At the r²SCAN-D4 on a saddle from the learned potential OrbMol-v2 level, the gas-phase protolysis PtH2(CH3)Cp + H2 → PtH3Cp + CH4 (remark: not checked against measurements; DFT didn't confirm this saddle) shows a singlet transition-state energy without ZPE relative to the free reactants of 311.7 kJ/mol.
At the r²SCAN-D4 on a saddle from the learned potential OrbMol-v2 level, the gas-phase oxidative addition Rh(MeCp) + CH4 → RhH(MeCp)(CH3) (remark: not checked against measurements; DFT didn't confirm this saddle) shows a relative electronic energy of the TS of elementary step 1 of 2, triplet path, referenced to infinitely separated reactants of 245.4 kJ/mol.
At the r²SCAN-D4 on a saddle from the learned potential OrbMol-v2 level, the reaction of RhH(CO)4 with CH3SH to form Rh(CH3S)(CO)4 and H2 in the gas phase (remark: not checked against measurements; DFT didn't confirm this saddle) shows a singlet transition-state energy without ZPE relative to the free reactants of 273.3 kJ/mol.
At the ωB97M-V on a saddle from the learned potential OrbMol-v2 level, the gas-phase oxidative addition of SiH4 to Cu(acac) to form CuH(SiH3)(acac) (acac: acetylacetonate) (remark: not checked against measurements; DFT didn't confirm this saddle) shows a relative electronic energy of the TS of elementary step 1 of 2, triplet path, referenced to infinitely separated reactants of 281.0 kJ/mol and a relative electronic energy of the TS of elementary step 2 of 2, triplet path, referenced to infinitely separated reactants of 275.0 kJ/mol.